Calculated properties

monoclinic InGaZnO₄ (IGZO) (#10), F-F pair (Fᵢ–Fᵢ), Ga and Zn ordered in rows, charge 0, on the O site with 2 Ga at 1.89 to 1.90 Å and 2 Zn at 1.99 to 2.34 Å, atom: F with 1 Ga at 1.90 Å, 2 Zn at 1.93 to 2.38 Å and 1 F at 2.42 Å, part of the defect
functional: HSE06 ΔSCF on r²SCAN geometries
remark: such values missed their lab check, which had only other elements
F 1s core-level shift with respect to F_O in the +1 charge state: -1.10 eV

quartz (silica) (#154), Mg substitutional on Si (Mg_Si), charge -1, spin 1/2, about C1 symmetry, nucleus: Si with 4 O at 1.57 to 1.64 Å, 3.99 Å from the atom with the most spin
functional: PBEsol on HSE06 geometries
remark: HSE06, which gave the structure, may spread the hole too far; the isotropic part lacks core polarization
isotropic ²⁹Si hyperfine parameter A_iso: 10.8 MHz
silicon-29 dipolar hyperfine coupling constant (A∥ − A_iso)/2: -0.91 MHz

amorphous HfO2 with 6.7 OH per nm², full inhibitor layer of 2,2,6,6-tetramethyl-3,5-heptanedione (enol) (bound by Hthd + OH* → C11H19O2* + H2O), 1.19 nm² cell, 1.7 molecules per nm²
functional: r²SCAN+rVV10
remark: one patch of a glass that a learned potential made
widest opening diameter with the most weakly bound molecule removed: 5.1 Å
fractional coverage based on van der Waals radii: 0.89
diameter of the widest gap between adsorbed molecules: 1.5 Å
average layer height above the surface, taken at the molecules' uppermost atoms: 4.7 Å